Computed values

- W(110) (clean surface), surface W atom (bonded to 10 W, and to C of the adsorbate; 0.1 Å above the adsorbate-free surface's top heavy atom; one of 2 alike) beside intact adsorbed hexafluorobutadiene, 0.88 nm⁻² coverage: r2SCAN+rVV10 (remark: at best metastable, as a reacted form is lower) shortest bond length W-W 2.69 Å, longest bond length W-W 3.18 Å, bond length W-C (to the adsorbate) 2.19 Å
- In2O3(111) (bixbyite, clean surface), surface In atom (bonded to 5 O; 0.9 Å below the adsorbate-free surface's top heavy atom) beside intact adsorbed MoF6, 0.56 nm⁻² coverage: HSE06 ΔSCF on r2SCAN+rVV10 geometries (remark: its lab check passed, but had no case like this; partly dissociated, with a bond stretched by over 18%; at best metastable, as a reacted form is lower; a bond of the surface opens) core-level In 3d5/2 binding-energy shift (relative to the substrate's own line) 0.07 eV
- rutile GeO2 [P42/mnm], Ru on Ge's site, net spin 2 μB at charge 0 and 1 μB at charge -1: HSE (remark: such barriers missed their lab check, and real ones can be far lower) classical capture barrier from the configuration-coordinate curves (electron capture at charge 0) 0.01 eV, Marcus capture barrier (electron capture at charge 0) 0.01 eV, classical capture barrier from the configuration-coordinate curves (hole capture at charge -1) 1.59 eV, Marcus capture barrier (hole capture at charge -1) 1.58 eV
- attack of H3PO4(aq) that breaks the Si–N bond of Si(NH2)2F-NHSiH3 (a cluster representing silicon nitride), associative attack at 1 molar etchant, with 6 more water molecules included explicitly: r2SCAN-D4/SMD//B3LYP-D4 (remark: this method missed its lab check) Gibbs energy of the reactant complex relative to the separated reactants (25 °C) 7.3 kJ/mol, Gibbs energy of the first transition state relative to the separated reactants (Si-O forms, 25 °C) 14.2 kJ/mol, Gibbs energy of the first intermediate relative to the separated reactants (adduct, 25 °C) -38.9 kJ/mol, Gibbs energy of the second transition state relative to the separated reactants (H transfer, 25 °C) -37.6 kJ/mol, Gibbs energy of the second intermediate relative to the separated reactants (adduct, 25 °C) -60.6 kJ/mol, Gibbs energy of the third transition state relative to the separated reactants (Si-O forms, 25 °C) -27.1 kJ/mol
- amorphous oxide of In and Zn in the atomic ratio 1:1, In atom (bonded to 6 O; 3.80 Å from the defect) at an O vacancy holding one H (charge -1; as H on metal; the missing O was bonded to 3 In; nearest metals In at 2.1 Å, In at 2.2 Å, In at 2.3 Å, Zn at 3.1 Å and Zn at 3.2 Å): r²SCAN (remark: such values missed their lab check, which had only other elements; a learned potential made the glass; it may ionize in a larger cell; metals trap two of the electrons, and in HSE06 such forms are almost never as stable as charge +1) quadrupole coupling C_Q of ¹¹⁵In -76 MHz, field-gradient asymmetry η 0.72
- Ir(111), with a quarter layer of O in fcc hollows (2×2), F atom (bonded to Si, and to Ir of the surface) of intact adsorbed SiMe3F, coverage 0.98 per nm²: r2SCAN+rVV10 bond length F-Si 1.65 Å, bond length F-Ir (to the surface) 2.36 Å, height above the adsorbate-free surface's top heavy atom 1.1 Å
- Si3N4 (amorphous, surface F: 4.3 nm⁻², surface NH: 4.3 nm⁻²), etch step H(g) → H (on the site's neighbour N), with the surface's Si-N parted (the first reaction of H• near the Si-N back bond of (*N)2SiF2; once the site has reacted with 1 HF), near the site: one N that starts bonded to Si at 1.72, Si at 1.74 and Si at 1.77 Å, 1.16 nm² cell: transition-state theory on r2SCAN+rVV10 (remark: this method missed its lab check on barriers; another bond may react more easily; its edge-sharing tetrahedra may be unusually reactive; one patch of a glass that a learned potential made; one site of one small amorphous model; semilocal DFT tends to lower or remove radicals' barriers; the surface is metastable, as it has a lower form) log10 of the rate of crossing the barrier in s⁻¹ (from the gas at 1 Torr, per free site, 25 °C) -3.7, log10 of the rate of crossing the barrier in s⁻¹ (from the gas at 1 Torr, per free site, 250 °C) 0.0, log10 of the rate of crossing the barrier in s⁻¹ (from the gas at 1 Torr, per free site, 600 °C) 1.9
- Rh interstitial in a-La2O3, Fermi level at the middle of the band gap: HSE06 on r2SCAN geometries (remark: not checked against measurements; a learned potential made the glass) most stable charge state 1 e
- wurtzite GaN [P63mc], interstitial F next to interstitial F, charge -2, Cs symmetry, further mode above the host's phonon bands: the 2nd highest of 4, largest on an N with 4 Ga as neighbours: r²SCAN harmonic wavenumber 790 cm-1
- HfZrO4 [Pc], pair made of Hf-site W and H in an interstitial position, polar orthorhombic phase, Hf and Zr in alternate (001) planes, charge +1, spin 1, about C1 symmetry, nucleus: W with 7 O at 2.03 to 2.21 Å and 1 H at 2.41 Å, part of the defect and with the most spin: r2SCAN on HSE06 geometries net spin on the atom (in its Voronoi cell) 1.477 electrons
- the first transition state in the aqueous cleavage of the Si-N bond of Si(CH3)(OH)2-NHSiH3 (a cluster model of SiCN) by H2F3⁻, 3 further explicit waters, etchant at 1 mol/L, associative path; at this point: Si-F forms: B3LYP-D4/C-PCM Si-N distance (bond to the leaving group) 1.855 Å, magnitude of the imaginary frequency 146 cm-1, Si-F distance (forming bond) 2.246 Å, angle between the forming bond and the bond to the leaving group 79 degrees
- reaction RuCp2* + O* → Ru(Cp)* + cyclo[CH(O)CHCHCHCH]* on Ru(10-15) precovered with 8.9 O per nm², surface cell area 1.69 nm²: r2SCAN+rVV10//rev-vdW-DF2 (remark: the same calculation in rev-vdW-DF2 missed its lab check on clean surfaces' barriers; the layer rearranges into a higher form than its reference, and a lower one may exist; an adsorbate's ring lies on the surface, and has nearly left its metal; the layer rearranges into a lower form than its reference; the layer has a lower arrangement that the search missed; the barrier may be far too high, as the path may not begin at the reactant's lowest pose; the search may have missed a lower arrangement of the layer; the barrier may be too low, as DFT didn't follow the whole path; a lower path may have been missed; only an estimate, as no saddle converged) activation barrier from the separately adsorbed reactants 2.71 eV
- amorphous In-Ga-Zn-O (In:Ga:Zn = 3:2:1), O atom (bonded to 3 In and 1 Ga; 3.39 Å from the defect) at an O vacancy holding one H (charge -1; as H on metal; the missing O was bonded to 2 In and 2 Ga; nearest metals Ga at 1.6 Å, In at 2.1 Å, Ga at 2.2 Å, In at 2.8 Å and Zn at 3.4 Å): HSE06 on r2SCAN geometries (remark: such values missed their lab check; a learned potential made the glass; it may ionize in a larger cell; metals trap two of the electrons, and in HSE06 such forms are almost never as stable as charge +1) quadrupole coupling C_Q of ¹⁷O 2.13 MHz
- amorphous In-Ga-Zn-O (In:Ga:Zn = 2:1:3), In atom (bonded to 5 O; to 6 O without the defect; 2.36 Å from the defect) at interstitial H (charge -1; as a hydroxyl; nearest metals Zn at 2.2 Å, In at 2.4 Å, In at 2.6 Å, Zn at 2.7 Å and Zn at 2.8 Å): LAK on r2SCAN geometries (remark: such values missed their lab check, which had only other elements; a learned potential made the glass; it may ionize in a larger cell; metals trap two of the electrons, and in HSE06 such forms are almost never as stable as charge +1) quadrupole coupling C_Q of ¹¹⁵In -133 MHz
- m-ZrO2, pair made of Zr-site Al and O-site C, charge 0, spin 1/2, on the O site with 3 Zr at a mean 2.09 Å, about C1 symmetry, nucleus: Zr with 7 O at 2.06 to 2.29 Å and 1 C at 2.78 Å, 2.78 Å from the atom with the most spin: DD-PBE0 on HSE06 geometries (remark: this charge is never the stable one; the isotropic part is numerically unsure by about 3 MHz; the isotropic part lacks core polarization) isotropic ⁹¹Zr hyperfine coupling a 12.1 MHz
- HfO2 [Pca21], C on O's site next to Si on Hf's site, charge +1, at a 4-fold site of O, C1 symmetry, local vibrational mode: the 3rd highest of 4: RPBE at r2SCAN's lattice (remark: its lab check passed, but had no case like this) harmonic wavenumber 832 cm-1